| Formula | Case | Method | On-site force constant of C (softest direction) [eV/Å²] | On-site force constant of C (intermediate direction) [eV/Å²] | On-site force constant of C (stiffest direction) [eV/Å²] |
|---|---|---|---|---|---|
| alpha-aluminium oxide | carbon at the oxygen position, neutral charge state, spin magnetic moment 2 μB | hybrid DFT (HSE06) | 6.8 | 16.3 | 30.2 |